Formula; System; Theory; Remark; Vacuum-level shift ΔE_vac from the unmodified surface, with the slab-interior potential as reference [eV]
HF/4H-SiC(112̄0) at 14.9 HF nm⁻², from the clean surface; 1.07 nm² cell; HSE06//r2SCAN+rVV10; "a rebuilt layer, which a real surface needn't reach; r2SCAN+rVV10 missed its lab check on level shifts"; 0.60
surface-hydroxylated bixbyite Y₂O₃(111) (3.1 × 10¹⁴ bridging OH/cm²) after HF uptake of 1.0 × 10¹⁴ cm⁻²; 1.94 nm² cell; r2SCAN+rVV10; a rebuilt layer, which a real surface needn't reach; -0.12
rearranged configuration of clean monoclinic ZrO₂(001) after F-for-O substitution (2.8 O nm⁻², 2 F per O); 1.07 nm² cell; RPBE//r2SCAN+rVV10; -; 0.06
initially bare monoclinic WO₃ (001) surface at a HF coverage of 1.8 nm⁻²; 1.08 nm² cell; RPBE//r2SCAN+rVV10; -; 0.10
one-OH-one-H-per-dimer Ge(100)-(2×1) with all OH on the same side of the row, after 3.1 nm⁻² of the OH is displaced by Cl; 1.28 nm² cell; RPBE//r2SCAN+rVV10; r2SCAN+rVV10 missed its lab check on level shifts; 0.86
initially bare rutile SnO2(110), after replacing 0.8 O per nm² by S; 1.29 nm² cell; HSE06//r2SCAN+rVV10; sensitive to the slab's thickness; 0.01
Si(110) with top-site H termination (one H per top Si atom) and 0.8 I per nm² substituted for H; 1.25 nm² cell; HSE06//r2SCAN+rVV10; r2SCAN+rVV10 missed its lab check on level shifts; 0.18
initially clean β-Si₃N₄(101̄0) surface after adsorption of 2.3 HBr molecules per nm²; 1.32 nm² cell; r2SCAN+rVV10; a rebuilt layer, which a real surface needn't reach; -0.46
initially bare α-MoO3(010), after adsorbing 7.0 HF per nm²; 1.29 nm² cell; rev-vdW-DF2//r2SCAN+rVV10; "a rebuilt layer, which a real surface needn't reach; the slab may be too thin"; -0.48
α-Al₂O₃(11̄02) (initially bare) after replacement of 4.1 O/nm² with 2 Br per O; 1.22 nm² cell; rev-vdW-DF2//r2SCAN+rVV10; a rebuilt layer, which a real surface needn't reach; 1.48
initially bare rutile GeO2(110), after replacing 2.8 O per nm² by S; 1.07 nm² cell; rev-vdW-DF2//r2SCAN+rVV10; sensitive to the slab's thickness; -0.12
initially bare GaN(10-10), after replacing 3.0 N per nm² by 3 F each; 0.99 nm² cell; rev-vdW-DF2//r2SCAN+rVV10; -; 3.10
monolayer MoS₂ with 1.4 S per nm² replaced by F; 1.40 nm² cell; rev-vdW-DF2//r2SCAN+rVV10; -; 0.04
O/GaAs(110) with 26.6 O atoms nm⁻² adsorbed on the originally clean surface; 1.35 nm² cell; HSE06//r2SCAN+rVV10; "a rebuilt layer, which a real surface needn't reach; r2SCAN+rVV10 missed its lab check on level shifts"; -0.03
hydroxylated monoclinic HfO2(001), with 7.6 bridging OH per nm², after replacing 1.9 OH per nm² by Br; 1.05 nm² cell; rev-vdW-DF2//r2SCAN+rVV10; -; 0.38
Cl-covered diamond(100) at 2.0 Cl atoms/nm², starting from the clean (2×1) symmetric-dimer surface; 1.01 nm² cell; HSE06//r2SCAN+rVV10; "r2SCAN+rVV10 missed its lab check on level shifts; r2SCAN+rVV10's magnetism here may be an artefact"; 0.09
initially bare amorphous InGaZnO4, after replacing 7.7 O per nm² by 2 Cl each; 1.16 nm² cell; r2SCAN+rVV10; "a rebuilt layer, which a real surface needn't reach; one patch of a glass that a learned potential made"; 1.84
fluorinated anatase TiO2(101), with 5.2 terminal F and 5.2 bridging F per nm², after adsorbing 3.4 HF per nm²; 1.16 nm² cell; rev-vdW-DF2//r2SCAN+rVV10; a rebuilt layer, which a real surface needn't reach; -0.17
initially clean TiO₂-terminated tetragonal SrTiO₃(001) slab with 9.9 HF per square nanometre adsorbed; 1.21 nm² cell; RPBE//r2SCAN+rVV10; a rebuilt layer, which a real surface needn't reach; 0.86
reconstructed NH₂-bearing α-cristobalite SiO₂(101) carrying 0.6 adsorbed HCl per nm²; 1.63 nm² cell; rev-vdW-DF2//r2SCAN+rVV10; the surface is metastable, as it has a lower form; 0.99
initially bare bixbyite In2O3(111), after adsorbing 5.1 HBr per nm²; 1.78 nm² cell; rev-vdW-DF2//r2SCAN+rVV10; a rebuilt layer, which a real surface needn't reach; 0.72
rearranged fluorinated (0001) surface of hexagonal La₂O₃, with F, after O → 2 F exchange at 0.8 O per nm²; 1.20 nm² cell; r2SCAN+rVV10; -; 0.01
hydroxylated MgO(111) surface (13.1 bridging OH per nm²) after substitution of 3.3 OH per nm² with Br; 0.92 nm² cell; HSE06//r2SCAN+rVV10; -; 2.96